DFT results

formula & space group & system & functional & remark & result & experiment \\
\hline
NiCu$_2$Sn$_4$(001) & C2/m & slab thickness = 5.1 Å & HSE12 & - & theoretical bandgap energy 0.0 eV & - \\
Fr$_2$RbNbTe$_4$(100) & I$\bar{4}$2m & slab thickness = 9.2 Å & BEEF-vdW & doubtful: the cells may differ in a second way, such as a distortion that only some of them made, so their differences needn't come from the stated change & EA 3.7 eV & - \\
V$_3$W(110) & Fm$\bar{3}$m & slab thickness = 8.5 Å & r2SCAN+SOC & - & DOS near E$_F$ (about ±0.2 eV) 1.217 states/eV per atom & - \\
Ba3Al2Sn2 & - & (100) film, about 11 Å thick & vdW-DF2 & - & DOS near E$_F$ (about ±0.2 eV) 1.074 states/eV per atom & - \\
Fr$_5$HF$_4$(001) & I4/m & slab thickness = 9.2 Å & PET-MAD-S 1.6 (machine-learned potential) & - & surface energy 0.1 J m⁻² & - \\
Ca2Au3Zn6 & P-62m & (10-10) surface, 19.8 Å film & DFT-PBEsol & doubtful & DOS near E$_F$ (about ±0.2 eV) 0.389 states/eV per atom & - \\
BeZnSn$_2$As$_4$ & I$\bar{4}$2m & V$_{\mathrm{Zn}}$[0], supercell size: 32 atoms & MGGAC & - & theoretical widest DOS gap near the Fermi level E$_F$ 1.041 eV; theoretical energy separation between the highest filled and lowest empty states 0.000 eV & - \\
Cs2TaSI5 & I4mm & Br substituting for S, 1 in 4 & DFT-HSE06 & doubtful: it includes the strain energy of another functional's geometry & substitution energy E$_{sub}$ -0.2 eV & - \\
LuFe$_2$ & P6$_3$/mmc & V$_{\mathrm{Lu}}$[0], supercell size: 36 atoms & DFT-PBEsol & - & DOS near E$_F$ (about ±0.4 eV) 1.133 states/eV per atom; degree of spin polarisation around E$_F$ -9.82 %; total spin moment per cell 33.24 Bohr magnetons; maximum spin magnetic moment on a single atom 1.689 Bohr magnetons & - \\
Fe$_5$Ir(110) & P4/mmm & slab thickness = 7.9 Å & DFT-PBEsol & - & surface energy 2.9 J m⁻² & - \\
Cs$_2$Al$_2$P$_2$S & C2/m & P$_{\mathrm{S}}$[0], supercell size: 35 atoms & DFT-HSE06 & - & theoretical widest DOS gap near the Fermi level E$_F$ 1.442 eV; theoretical energy separation between the highest filled and lowest empty states 1.442 eV; total spin moment per cell 1 Bohr magnetons; maximum spin magnetic moment on a single atom 0.448 Bohr magnetons & - \\
CaNi$_2$Ga & C2/m & Na$_{\mathrm{Ca}}$ (20-fold site), 1 out of 9 & DFT-HSE06 & doubtful: it includes the strain energy of another functional's geometry & substitution energy E$_{sub}$ 0.9 eV & - \\
Ca$_2$Zn$_4$GeSi$_3$ & P$\bar{4}$m2 & V$_{\mathrm{Ca}}$[0], 30-site supercell, all Δμ = 0 relative to the elemental phases & r2SCAN+D3(BJ) & - & defect formation energy 3.1 eV & - \\
1T-PtS2 & P-3m1 & Co substituting for Pt, 5.56% Co & DFT-HSE06 & - & theoretical widest DOS gap near the Fermi level E$_F$ 0.883 eV; theoretical energy separation between the highest filled and lowest empty states 0.000 eV & undoped PtS2 (P-3m1): band gap 0.95 eV \\
InAl$_4$PAs$_4$ & Imm2 & H$_{\mathrm{i}}$[0], supercell size: 50 atoms & BEEF-vdW & - & theoretical widest DOS gap near the Fermi level E$_F$ 1.423 eV; theoretical energy separation between the highest filled and lowest empty states 0.000 eV & - \\
rhombohedral LaAlO3 & R-3c & Nb substituting for Al, 1 in 8 & r2SCAN+D3(BJ) & - & total spin moment per cell 2 Bohr magnetons; maximum spin magnetic moment on a single atom 0.920 Bohr magnetons & - \\
CsAcTe$_2$(11$\bar{2}$0) & R$\bar{3}$m & slab thickness = 9.7 Å & MS-PBEl & - & ionization potential (IP) 4.3 eV & - \\
Mg$_2$CdHgSeTe$_3$ & Pm & - & DFT-r2SCAN & - & average bond length from Cd to its 4 closest atoms 2.801 Å; average bond length from Hg to its 4 closest atoms 2.803 Å & - \\
ZnSiSb2 & I-42d & (110) surface, 8.5 Å film & DFT-HSE06 & - & theoretical bandgap energy 0.6 eV & - \\
ZrNi$_6$Si$_4$ & P$\bar{6}$m2 & Ge$_{\mathrm{Si}}$ (6-fold site), 12.5% Ge doping & DFT-HSE06 & doubtful: the average over energy may be far from the value at the Fermi level itself, and can even change the other way & DOS near E$_F$ (about ±0.4 eV) 0.353 states/eV per atom & - \\
manganese diboride & P6/mmm & N$_{\mathrm{B}}$, 1 out of 16 & HISS & - & DOS near E$_F$ (about ±0.4 eV) 0.096 states/eV per atom; total spin moment per cell 0.000 Bohr magnetons; maximum spin magnetic moment on a single atom 3.517 Bohr magnetons & - \\
ordered SrSi$_{0.25}$Ge$_{0.75}$ & Pmm2 & Al$_{\mathrm{Ge}}$ (site 1 of 3), 1 out of 12 & PET-OMat-S (machine-learned potential) & - & substitution energy E$_{sub}$ 0.8 eV & - \\
Fe$_2$Sn$_{13}$ & P$\bar{1}$ & - & DFT-PBEsol & - & Debye temperature from elastic wave velocities 184.4 K & - \\
Ba$_3$InO & R$\bar{3}$m & Zn$_{\mathrm{In}}$, 1 out of 7 & r2SCAN+SOC & doubtful: the average over energy may be far from the value at the Fermi level itself, and can even change the other way & DOS near E$_F$ (about ±0.4 eV) 0.737 states/eV per atom & - \\